Calculated properties

According to r²SCAN, an O atom (of a hydroxyl; neighbours Ga at 1.96 Å (which has 4 O), Zn at 2.03 Å (4 O), Zn at 2.32 Å (4 O); H at 0.974 Å; 0.97 Å from the defect) at an O vacancy holding two H (charge +2; as one H on metal and a hydroxyl; the missing O was bonded to 1 Ga and 3 Zn; nearest metals Zn at 1.8 Å, Zn at 1.9 Å, Zn at 2.7 Å, Ga at 3.1 Å and In at 3.4 Å) in amorphous InGaZnO4 (remark: not checked against measurements; a learned potential made the glass; without the cell's charged background, about 0.2 eV higher per unit of positive charge; with the core hole its sign may differ) has an initial-state O 1s binding-energy shift (relative to its element's mean in the defect-free film) of 1.31 eV and an initial-state O 1s binding-energy shift (relative to the same atom without the defect) of 1.14 eV.